Calculated properties

- O₆Sc₃Ti [P1̄]: PBEsol+U electronic permittivity 4.75, ionic permittivity 10.5, refractive index 2.18, birefringence 0.017, reflectance below the gap 0.137, electronic polarisability 15.4 Å³ per formula unit
- Ca₆Te₅ [C2/m]: HSE electronic permittivity 7.88, refractive index 2.81, birefringence 0.039, reflectance below the gap 0.225, electronic polarisability 61.7 Å³ per formula unit
- CaIn2TiO6 [R3]: HSE electronic permittivity 4.23, refractive index 2.06, birefringence 0.070, reflectance below the gap 0.119, electronic polarisability 15.4 Å³ per formula unit
- Ni₂O₆TeZn [Pnnm]: HSE electronic permittivity 4.07, refractive index 2.02, birefringence 0.074, reflectance below the gap 0.114, electronic polarisability 13.2 Å³ per formula unit
- Co₂MnSe₄ [Fd3̄m]: r²SCAN and HSE06 electronic permittivity 11.7, ionic permittivity 0.57, refractive index 3.43, birefringence 0.000, reflectance below the gap 0.300, electronic polarisability 24.6 Å³ per formula unit
- GeSe₄Sr₂ [P2₁]: r²SCAN and r²SCAN+rVV10 electronic permittivity 5.40, ionic permittivity 5.88, refractive index 2.32, birefringence 0.041, reflectance below the gap 0.159, electronic polarisability 28.2 Å³ per formula unit
- F₆HgRh [R3̄]: HSE electronic permittivity 3.04, refractive index 1.74, birefringence 0.055, reflectance below the gap 0.073, electronic polarisability 10.8 Å³ per formula unit
- Co₂NiO₆ [Cmce]: r²SCAN+U+rVV10 and HSE06 (remark: has imaginary modes) electronic permittivity 8.31, refractive index 2.88, birefringence 1.510, reflectance below the gap 0.235, electronic polarisability 15.1 Å³ per formula unit, highest polar longitudinal frequency 726 cm-1
- AlN [R3m]: r²SCAN electronic permittivity 4.25, ionic permittivity 3.84, refractive index 2.06, birefringence 0.018, reflectance below the gap 0.120, electronic polarisability 2.59 Å³ per formula unit; vs lab value: AlN (P63mc): electronic permittivity 4.6, refractive index 2.15 (infrared)
- F₆MoNaTl₂ [Fm3̄m]: r²SCAN+U and HSE06 electronic permittivity 2.85, ionic permittivity 23.7, refractive index 1.69, birefringence 0.000, reflectance below the gap 0.065, electronic polarisability 14.5 Å³ per formula unit
- SiTe₃Y [P3̄1m]: r²SCAN and r²SCAN+rVV10 electronic permittivity 7.91, ionic permittivity 3.23, refractive index 2.81, birefringence 0.516, reflectance below the gap 0.226, electronic polarisability 27.7 Å³ per formula unit
- zinc orthoarsenite [Pbam]: r²SCAN electronic permittivity 3.23, ionic permittivity 3.47, refractive index 1.80, birefringence 0.066, reflectance below the gap 0.081, electronic polarisability 17.6 Å³ per formula unit; vs lab value: refractive index 1.74 (reinerite, at 589 nm, least principal value)
- As₂BaCu₂O₈ [P2₁/c]: r²SCAN and HSE06 electronic permittivity 3.22, ionic permittivity 7.32, refractive index 1.80, birefringence 0.028, reflectance below the gap 0.081, electronic polarisability 18.5 Å³ per formula unit
- KNaO₆V₂ [C2/c]: HSE electronic permittivity 2.97, refractive index 1.72, birefringence 0.139, reflectance below the gap 0.070, electronic polarisability 14.0 Å³ per formula unit
- O₆Si₂W [C2/c]: HSE electronic permittivity 3.25, refractive index 1.80, birefringence 0.006, reflectance below the gap 0.082, electronic polarisability 11.4 Å³ per formula unit
- manganese(III) arsenate [P2₁/c]: r²SCAN+U and HSE06 electronic permittivity 3.82, ionic permittivity 5.74, refractive index 1.95, birefringence 0.115, reflectance below the gap 0.104, electronic polarisability 8.35 Å³ per formula unit
- F₆PdSr₂ [Cmce]: HSE electronic permittivity 2.32, refractive index 1.52, birefringence 0.031, reflectance below the gap 0.043, electronic polarisability 10.2 Å³ per formula unit
- Ag₃As₂K₃ [R3̄m]: HSE electronic permittivity 7.01, refractive index 2.65, birefringence 0.299, reflectance below the gap 0.204, electronic polarisability 34.2 Å³ per formula unit
- GaMnO₅Y [Pbam]: HSE electronic permittivity 4.70, refractive index 2.17, birefringence 0.235, reflectance below the gap 0.136, electronic polarisability 11.5 Å³ per formula unit
- K₂Se₃Sn [P1̄]: r²SCAN and r²SCAN+rVV10 electronic permittivity 4.31, ionic permittivity 3.23, refractive index 2.08, birefringence 0.142, reflectance below the gap 0.123, electronic polarisability 24.4 Å³ per formula unit
- AlLa₂N₃ [C2/c]: r²SCAN electronic permittivity 7.31, ionic permittivity 27.8, refractive index 2.70, birefringence 0.109, reflectance below the gap 0.212, electronic polarisability 14.9 Å³ per formula unit
- Ba₂CoO₆Re [Fm3̄m]: HSE electronic permittivity 5.50, refractive index 2.35, birefringence 0.000, reflectance below the gap 0.162, electronic polarisability 19.0 Å³ per formula unit
- Pb2UTeO8 [P21/c]: HSE electronic permittivity 4.51, refractive index 2.12, birefringence 0.085, reflectance below the gap 0.130, electronic polarisability 23.1 Å³ per formula unit
- As₂Se₂Te [C2/m]: r²SCAN and r²SCAN+rVV10 electronic permittivity 17.6, ionic permittivity 56.4, refractive index 4.19, birefringence 1.085, reflectance below the gap 0.378, electronic polarisability 26.4 Å³ per formula unit